Simulation summary

| compound | space group | functional | phonon-limited resistivity at room temperature along the most conductive direction (r2SCAN) [μΩ·cm] | maximum-to-minimum directional resistivity ratio from the r²SCAN functional | r2SCAN electron-phonon resistivity at 77 K in the Ziman approximation [μΩ·cm] | r2SCAN relative temperature coefficient of the electron-phonon resistivity, d(ln ρ)/dT, at room temperature [% per K] | τ_Drude (300 K, r2SCAN) [fs] | intraband plasma energy at the r2SCAN level [eV] |
|---|---|---|---|---|---|---|---|---|
| Mg3B4O | R-3m | r2SCAN meta-GGA | 11.09 | 156.13 | 0.27 | 0.637 | 12.4 | 4.88 |